Computed values

1. Ru2Si (space group Pnma): r2SCAN meta-GGA net magnetic moment μ 0.00 μB/atom